Simulation summary

Calculations on the (111) surface of TiPt2Zn (Fm-3m) with r2SCAN yield a surface energy γ of 1.60 J m⁻².